{"compound": "Chevrel-phase Mo6US8", "system": "+2% equibiaxial strain in (10-10)", "method": "PET-OMat-S (machine-learned potential)", "atomic volume [Å³ per atom]": 18.5}
{"compound": "V4ZnAlC2", "space_group": "P-6m2", "system": "+3% uniaxial strain along [1-100]", "method": "PBEsol", "atomic volume [Å³ per atom]": 11.9}